| Compound | Symmetry | Case | experiment | Functional | Remark | Result |
|---|---|---|---|---|---|---|
| Ba$_{2}$InSbO$_{6}$ | P4/mmm, #123 | - | - | r2SCAN | - | calculated band gap E$_{g}$ 0.3 eV |
| ScInAlN$_{3}$ | P3m1, #156 | - | - | GW (G0W0 from PBE) | - | calculated lowest direct band-gap energy E$_{dir}$ 3.415 eV |
| Ca2Zr2Ni3O8 | I4/mmm | - | - | PBEsol | - | formation energy per atom -2.0 eV/atom |
| BaSrZr2O6 | P4/mmm | -2% biaxial strain in the (001) plane | - | PBEsol | - | calculated lowest direct band-gap energy E$_{dir}$ 3.387 eV |
| TiVO4 | I-4m2 | -1% biaxial strain in the (110) plane | - | PBE | - | net magnetization 0.2 Bohr magnetons per atom |
| Au$_{2}$In$_{3}$Ag | R3m, #160 | - | - | PET-OMAD-S (machine-learned potential) | - | c$_{44}$ 5.11 GPa |
| BYNO | P4/mmm, #123 | - | Ba2YNbO6 (Fm-3m): density = 6.11 g/cm³ | PBEsol | - | ρ 6.135 g/cm3; mean nearest-neighbor separation 2.207 Å; lattice parameter a 5.949 Å; lattice constant c 4.226 Å; mean distance between the niobium site and the 6 closest atoms 2.009 Å |
| w-BN | P63mc | +2.4% uniaxial strain along [1-100] | unstrained BN (hexagonal, P63/mmc): static permittivity = 4 (ceramic, at 1 MHz, hot-pressed) | PBE | - | static dielectric constant κ 7 |
| Nb$_{3}$Mo$_{2}$CN$_{4}$ | Amm2, #38 | +0.75% biaxial strain parallel to (001) | - | PBE | - | lattice parameter a 2.876 Å; lattice parameter b 2.961 Å; lattice constant c 25.32 Å; ρ 8.297 g/cm3; mean nearest-neighbor separation 2.218 Å; shortest Mo–neighbor distance in the first coordination shell 2.199 Å |
| tin dioxide | - | two-dimensional (2D) nanosheet | - | PBE | - | ionisation energy 8.4 eV |
| tungsten disulfide | P6$_{3}$/mmc, #194 | -1.5% biaxial strain parallel to (0001) | - | PBE+D3(BJ) | - | static dielectric constant κ 12 |
| Ti$_{2}$SbAsTe$_{5}$ | P3m1, #156 | - | - | optB88-vdW | - | mean density of states in a window of roughly ±0.2 eV centred on E$_{F}$ 0.908 states/eV per atom |
| H2SO3 | P1 | - | - | PET-OMAD-S+D3(BJ) (machine-learned potential) | - | cell volume per atom 11 Å3/atom |
| MoNbS2Se2 | P3m1 | - | - | PBE+D3(BJ) | - | cell volume per atom 19 Å3/atom |
| InGa$_{3}$Se$_{2}$S$_{2}$ | P3m1, #156 | +2% [11$\bar{2}$0] uniaxial strain, lateral dimensions fixed | - | PBE+D3(BJ) | - | hole effective mass (harmonic mean over directions) 0.275 m_0; strain-induced change in total energy 2.413 meV per atom; uniaxial normal stress (compression negative) 1.686 GPa |
| CdSc$_{2}$S$_{4}$ | Ama2, #40 | - | - | PBE | doubtful: it includes the strain energy of another functional's geometry | formation energy per atom -1.4 eV/atom |